DFT results

## AlN, Y–vacancy complex (Y_Al–v_Al), in the lowest form on its migration path
GGA-PBEsol results
remark: a rival form or path lies close; not checked against measurements
ΔV_rel (q = -3, E_F = E_V): 15.7 Å³
ΔV_rel (q = -3, E_F = E_C): -4.1 Å³

## β-Ga2O3 (space group C2/m, #12), Li–Li complex (Li_Ga–Li_i), in its lowest form at each charge
HSE results
remark: not checked against measurements
ΔV_rel (q = -1, E_F = E_V): 6.9 Å³
ΔV_rel (q = -1, E_F = E_C): -0.5 Å³
rate of change of the formation energy with equibiaxial tensile strain in (001), charge -1, Fermi level at the top of the valence band: -163 meV/%
rate of change of formation energy with axial tensile strain, stress applied along [100] only, charge -1, electron chemical potential at the valence band maximum: -95 meV/%

## 4H-SiC (space group P63mc), vacancy of C next to interstitial H, in its lowest form at each charge
DD-r2SCAN results
remark: not checked against measurements
ΔV_rel (q = +3, E_F = E_V): 3.3 Å³
ΔV_rel (q = +3, E_F = E_C): 4.7 Å³
rate of change of the formation energy with equibiaxial tensile strain in (001), charge +3, Fermi level at the top of the valence band: -166 meV/%
rate of change of the formation energy with uniaxial-stress tensile strain along [100], q = +3, Fermi energy at the valence band edge, lowest value over orientations: -78 meV/%
maximum strain derivative of the defect formation energy over orientations, uniaxial tension along [100], charge state +3, Fermi level at the VBM: -61 meV/%

## GaN, Ga-site Cu (Cu_Ga), in its lowest form at each charge
DD-r2SCAN results
remark: not checked against measurements
V_rel (q = 0): 0.2 Å³
strain derivative of the formation energy in charge state 0 under tensile biaxial strain in the (001) plane: -22 meV/%
strain sensitivity of the defect formation energy under [100] uniaxial tensile stress, signed minimum over orientations (q = 0): -21 meV/%
maximum ∂E_form/∂ε over orientations, uniaxial tension along [100] with lateral relaxation, charge state 0: 0 meV/%

## Si, As–N complex (As_Si–N_i), in its lowest form at each charge
DD-r2SCAN results
remark: the pair may not be bound
ΔV_rel (q = +2, E_F = E_V): 8.2 Å³
ΔV_rel (q = +2, E_F = E_C): 2.8 Å³
lowest (most negative or least positive) strain derivative of the formation energy among defect orientations, (001) biaxial tension, charge state +2, Fermi level at the valence band maximum: -156 meV/%
maximum dE_f/dε over defect orientations for biaxial tensile strain in the (001) plane, q = +2, E_F at the VBM: 113 meV/%
rate of change of the formation energy with uniaxial-stress tensile strain along [110], q = +2, Fermi energy at the valence band edge, lowest value over orientations: -84 meV/%
maximum strain derivative of the defect formation energy over orientations, uniaxial tension along [110], charge state +2, Fermi level at the VBM: 131 meV/%

## cubic diamond (C), B–vacancy pair (B_C–v_C), in its lowest form at each charge
HSE results
V_rel (q = 0): 1.5 Å³
biaxial strain coefficient of the defect formation energy ((001) plane, tensile positive), lowest value over all orientations, charge state 0: -118 meV/%
maximum dE_f/dε over defect orientations for biaxial tensile strain in the (001) plane, charge state 0: -57 meV/%
strain sensitivity of the defect formation energy under [110] uniaxial tensile stress, signed minimum over orientations (q = 0): -127 meV/%
maximum ∂E_form/∂ε over orientations, uniaxial tension along [110] with lateral relaxation, charge state 0: 9 meV/%

## α-Al2O3 (space group R-3c), N on O's site next to a vacancy of Al, in its lowest form at each charge
HSE results
remark: not checked against measurements
ΔV_rel (q = -3, E_F = E_V): 9.0 Å³
ΔV_rel (q = -3, E_F = E_C): -15.6 Å³

## monoclinic HfO2, C–Ti complex (C_O–Ti_Hf), in its lowest form at each charge
HSE results
remark: not checked against measurements
ΔV_rel (q = -2, E_F = E_V): 2.3 Å³
ΔV_rel (q = -2, E_F = E_C): 2.2 Å³
rate of change of the formation energy with equibiaxial tensile strain in (001), charge -2, Fermi level at the top of the valence band: -44 meV/%
rate of change of formation energy with axial tensile strain, stress applied along [100] only, charge -2, electron chemical potential at the valence band maximum: -84 meV/%

## β-Si3N4, Ge–vacancy complex (Ge_Si–v_Si), in its lowest form at each charge
HSE results
remark: not checked against measurements
ΔV_rel (q = -2, E_F = E_V): 2.4 Å³
ΔV_rel (q = -2, E_F = E_C): -2.0 Å³
rate of change of the formation energy with equibiaxial tensile strain in (001), charge -2, Fermi level at the top of the valence band: 32 meV/%
rate of change of the formation energy with uniaxial-stress tensile strain along [100], q = -2, Fermi energy at the valence band edge, lowest value over orientations: -38 meV/%
maximum strain derivative of the defect formation energy over orientations, uniaxial tension along [100], charge state -2, Fermi level at the VBM: 96 meV/%

## monoclinic ZrO2, Si–vacancy complex (Si_Zr–v_Zr), in the lowest form on its migration path
r²SCAN results
remark: a rival form or path lies close; an unsure charge correction; not checked against measurements
ΔV_rel (q = -4, E_F = E_V): 11.8 Å³
ΔV_rel (q = -4, E_F = E_C): 11.3 Å³

## Rh, substitutional Hf atom (Hf_Rh)
RPBE results
remark: the same calculation in PBEsol missed its lab check
V_rel: 6.0 Å³
dE_f/dε for biaxial strain in the (111) plane, tension positive: -134 meV/%
strain derivative of the defect formation energy under uniaxial tension along [100]: -36 meV/%

## tetragonal Al3Ta (space group I4/mmm, #139), N in an interstitial position (N_i), D022 structure
r²SCAN results
defect relaxation volume (256-site supercell): 6.7 Å³
d_min(defect–Al): 1.97 angstrom
Bader charge of the N defect atom: -2.74 e

## Cu, substitutional Ag atom (Ag_Cu)
RPBE results
remark: the same calculation in PBEsol missed its lab check
V_rel: 6.6 Å³
dE_f/dε for biaxial strain in the (111) plane, tension positive: -67 meV/%
strain derivative of the defect formation energy under uniaxial tension along [100]: -10 meV/%

## A-La2O3, W in an interstitial position (W_i), in the lowest form on its migration path
HSE results
remark: not checked against measurements
ΔV_rel (q = +2, E_F = E_V): 8.4 Å³
ΔV_rel (q = +2, E_F = E_C): 10.1 Å³

## monoclinic InGaZnO4 (space group P2/m, #10), W–vacancy complex (W_In–v_In), with its cations ordered, in its lowest form at each charge
HSE results
remark: not checked against measurements
ΔV_rel (q = -1, E_F = E_V): -2.3 Å³
ΔV_rel (q = -1, E_F = E_C): -6.0 Å³